{"formula": "amorphous SiO2 with 4.1 OH per nm²", "case": "band of the O-H stretch of OH bonded to Si (2 modes per cell) at the reacting site before the step O-H* + Si(nPr)(OMe)3 → O-Si(OMe)3* + C3H8, 1.5 nm² cell", "xc": "DFT (PBEsol)", "remark": "not checked against measurements; one small patch, and a learned potential made the glass", "IR intensity per cell from the dynamic dipole normal to the surface [km/mol]": 67}
{"formula": "OH/H-terminated Si(100)-(2×1) (one of each per dimer, all OH on the same side of the dimer row)", "case": "band of the Si-O stretch of O bonded to Mo and Si (mixed with the symmetric Mo-O stretch of O bonded to Mo and Si; the higher in wavenumber of 2 such; one mode per cell) at the reacting site after the step O-H* + O-MoO2Cl* → (O)2MoO2* + HCl (earlier: MoO2Cl2 binds at O-H and loses Cl as HCl), simulation cell of 1.2 nm²", "xc": "rev-vdW-DF2", "remark": "not checked against measurements; the product may have lower forms", "IR intensity per cell from the dynamic dipole normal to the surface [km/mol]": 89}